[optB88-vdW//rev-vdW-DF2] the reaction Ru(Me-amd)2(CO)2* → Ru(Me-amd)(CO)2* + Me-amd* on Ru(10-15) precovered with 5.9 NH per nm², 1.69 nm² cell, Me-amd: N,N'-dimethylacetamidinate (remark: the same calculation in rev-vdW-DF2 missed its lab check on clean surfaces' barriers; the layer rearranges into a higher form than its reference, and a lower one may exist; the search may have missed a lower arrangement of the layer): E_TS − E_IS, with the adsorbed reactant as initial state = 0.18 eV, E_TS relative to the gas-phase reactant = -2.66 eV, transition-state energy relative to that on the clean surface, both referenced to the gas phase = 2.81 eV
[RPBE//rev-vdW-DF2] TaI5* dissociation into TaI4* and I* on Al-terminated Al3Ta(110) with 17.2 preadsorbed H atoms per nm², surface cell area 1.4 nm² (remark: the surface itself rearranges; it may split as it lands; the search may have missed a lower arrangement of the layer; may include a further rebuilding of the surface): E_TS − E_IS, with the adsorbed reactant as initial state = 0.14 eV
[optB88-vdW//rev-vdW-DF2] elementary step SiF4* → SiF3* + F* on the Cl-precovered (5.1 per nm²) Si-terminated IrSi(011) surface, axes b < a < c, surface cell area 1.57 nm² (remark: the same calculation in rev-vdW-DF2 missed its lab check on clean surfaces' barriers; the layer rearranges into a higher form than its reference, and a lower one may exist): E_TS − E_IS, with the adsorbed reactant as initial state = 1.45 eV, reverse activation barrier from the separately adsorbed products = 1.33 eV, E_TS relative to the gas-phase reactant = 1.14 eV, transition-state energy relative to that on the clean surface, both referenced to the gas phase = 0.81 eV
[rev-vdW-DF2] reaction MoCp(CO)2(NO)* → MoCp(CO)(NO)* + CO* on Mo(321) precovered with 10.8 H per nm², surface cell area 1.67 nm² (remark: this method missed its lab check on clean surfaces' barriers; an adsorbed state may be short-lived): E_TS − E_IS, with the adsorbed reactant as initial state = 0.43 eV
[RPBE//rev-vdW-DF2] the reaction CHCHCHC* → CCHCHC* + H* on Mo/Si-terminated tetragonal MoSi2(110): E_TS − E_IS, with the adsorbed reactant as initial state = 0.97 eV
[rev-vdW-DF2] reaction Rh(EtCp)(chd)* → Rh(cyclo[CH2CHCHCHCHCH])(EtCp)* + H* on Rh(111) precovered with 10.2 H per nm², 1.57 nm² cell, chd: 1,3-cyclohexadiene (remark: this method missed its lab check on clean surfaces' barriers): E_TS − E_IS, with the adsorbed reactant as initial state = 0.70 eV, transition-state energy relative to that on the clean surface, both referenced to the gas phase = 0.16 eV
[optB88-vdW//rev-vdW-DF2] reaction Ir(cod)(Cp)* → Ir(cod)* + (Cp)* on Ir(111) precovered with 5.6 CO per nm², 1.61 nm² cell, cod: 1,5-cyclooctadiene (remark: the same calculation in rev-vdW-DF2 missed its lab check on clean surfaces' barriers; the path may rise further; only an estimate, as no saddle converged): E_TS − E_IS, with the adsorbed reactant as initial state = 0.61 eV
[rev-vdW-DF2] reaction AlH(CH3)2* → Al(CH3)2* + H* on Al-terminated θ-CuAl2(001) precovered with 2.2 Me-amd per nm², 1.83 nm² cell, Me-amd: N,N'-dimethylacetamidinate (remark: this method missed its lab check on clean surfaces' barriers; the layer has a lower arrangement that the search missed): E_TS − E_IS, with the adsorbed reactant as initial state = 0.56 eV, reverse activation barrier from the separately adsorbed products = 0.07 eV, E_TS relative to the gas-phase reactant = -1.45 eV